DFT results

At the DFT-PBEsol level, a (100) slab of orthorhombic CuFePt (space group Imm2) (4.0 Å film) shows a net magnetic moment μ of 1.20 μB per atom.

At the DFT-r2SCAN level, a (11-20) slab of rhombohedral CoCu4Ni3 (space group R3m) (3.7 Å film) shows a net magnetic moment μ of 0.53 μB per atom.

According to AM05, a (010) slab of orthorhombic HfNbO8Ti2 (space group Cmmm) (10.0 Å film) has a net magnetic moment μ of 0.06 μB per atom.

According to DFT-HSE06, a (001)-oriented slab of MgO4Ru (about 8 Å thick ({101} on the underlying tetragonal axes), with S for the outermost O) (remark: doubtful: the cells may be in different spin or electronic states, so their differences needn't come from the stated change) has a net magnetic moment μ of 0.33 μB per atom.

At the HSE12s level, a (11-20) slab of rhombohedral CoLa2NiO6 (space group R-3) (8.1 Å film) shows a net magnetic moment μ of 0.43 μB per atom.

At the DFT-r2SCAN level, tetragonal Rh4Ti3V (space group I4/mmm) shows a net magnetic moment μ of 0.33 μB per atom.

According to DFT-PBEsol, trigonal Mn2Ni9Pt (space group P-3m1) has a net magnetic moment μ of 0.98 μB per atom.

According to r²SCAN+rVV10, orthorhombic ClMnS2Sb (space group Pnma) (remark: not the ground state) has a net magnetic moment μ of 1.00 μB per atom.

According to DFT-r2SCAN, the (110) surface of TiAg2Al (space group P4/mmm) (6.3 Å film) has a net magnetic moment μ of 0.39 μB per atom.

At the DFT (LDA) level, a (110) slab of cubic FeLiPtTi (space group F-43m) (6.2 Å film) shows a net magnetic moment μ of 0.32 μB per atom.

At the DFT-HSE06 level, rhombohedral AuCMn2 (space group R-3m) shows a net magnetic moment μ of 1.46 μB per atom.

At the DFT (LDA) level, a (11-20) slab of rhombohedral CoCu3Pt3 (space group R3m) (6.6 Å film) shows a net magnetic moment μ of 0.25 μB per atom.

According to DFT-HSE06, a (10-10) slab of trigonal CoO6Sb2 (space group P-31m) (9.0 Å film) (remark: not the ground state) has a net magnetic moment μ of 0.33 μB per atom.

At the DFT-PBEsol level, tetragonal Ba2O4V (space group I4/mmm) shows a net magnetic moment μ of 0.11 μB per atom.

At the DFT-HSE06 level, Ca4FeNi2C5 (space group C2/m) (remark: not the ground state; doubtful: the cell isn't fully relaxed) shows a net magnetic moment μ of 0.23 μB per atom.

At the DFT-PBEsol level, tetragonal Co2DyGe2 (space group I4/mmm) shows a net magnetic moment μ of 0.98 μB per atom.